Simulation summary

orthorhombic BaPdSc2Se4 [Cmcm] by r²SCAN -> barium electric field gradient (Vzz) 4.99 ×10²¹ V/m², electric field gradient asymmetry η at the barium nucleus 0.46, absolute value of the nuclear quadrupole coupling constant of barium 28.5 MHz, frequency of the uppermost Ba NQR line 14.7 MHz, scandium electric field gradient (Vzz) 1.35 ×10²¹ V/m², electric field gradient asymmetry η at the scandium nucleus 0.60
hexagonal CaPd6Ga4 [P-6m2] by r²SCAN -> calcium electric field gradient (Vzz) -1.39 ×10²¹ V/m², electric field gradient asymmetry η at the calcium nucleus 0.00, absolute value of the nuclear quadrupole coupling constant of calcium 1.38 MHz, frequency of the uppermost Ca NQR line 0.295 MHz
orthorhombic Y2PdS [Cmcm] by r²SCAN -> sulfur electric field gradient (Vzz) 0.99 ×10²¹ V/m², electric field gradient asymmetry η at the sulfur nucleus 0.66, absolute value of the nuclear quadrupole coupling constant of sulfur 1.66 MHz, frequency of the uppermost S NQR line 0.888 MHz
CsNiAcF6 [Imma] by r2SCAN+U -> cesium electric field gradient (Vzz) 7.51 ×10²¹ V/m², electric field gradient asymmetry η at the cesium nucleus 0.13, absolute value of the nuclear quadrupole coupling constant of cesium 0.622 MHz, frequency of the uppermost Cs NQR line 0.133 MHz, nickel electric field gradient (Vzz) 4.08 ×10²¹ V/m², electric field gradient asymmetry η at the nickel nucleus 0.01
monoclinic NaMgPdCl6 [C2/c] by r²SCAN -> sodium electric field gradient (Vzz) 0.49 ×10²¹ V/m², electric field gradient asymmetry η at the sodium nucleus 0.53, absolute value of the nuclear quadrupole coupling constant of sodium 1.24 MHz, frequency of the uppermost Na NQR line 0.649 MHz, magnesium electric field gradient (Vzz) -0.50 ×10²¹ V/m², electric field gradient asymmetry η at the magnesium nucleus 0.56
tetragonal SrRh2Zn2 [I4/mmm] by r²SCAN -> zinc electric field gradient (Vzz) 1.24 ×10²¹ V/m², electric field gradient asymmetry η at the zinc nucleus 0.00, absolute value of the nuclear quadrupole coupling constant of zinc 3.65 MHz, frequency of the uppermost Zn NQR line 1.09 MHz
rhombohedral La2MgRuO6 [R-3] by r²SCAN -> lanthanum electric field gradient (Vzz) 9.01 ×10²¹ V/m², electric field gradient asymmetry η at the lanthanum nucleus 0.00, absolute value of the nuclear quadrupole coupling constant of lanthanum 44.9 MHz, frequency of the uppermost La NQR line 9.62 MHz, magnesium electric field gradient (Vzz) 0.45 ×10²¹ V/m², electric field gradient asymmetry η at the magnesium nucleus 0.00
orthorhombic Y3RhPt2AlSn2 [Amm2] by r²SCAN -> rhodium electric field gradient (Vzz) 7.22 ×10²¹ V/m², electric field gradient asymmetry η at the rhodium nucleus 0.59, aluminum electric field gradient (Vzz) -0.47 ×10²¹ V/m², electric field gradient asymmetry η at the aluminum nucleus 0.60, absolute value of the nuclear quadrupole coupling constant of aluminum 1.67 MHz, frequency of the uppermost Al NQR line 0.471 MHz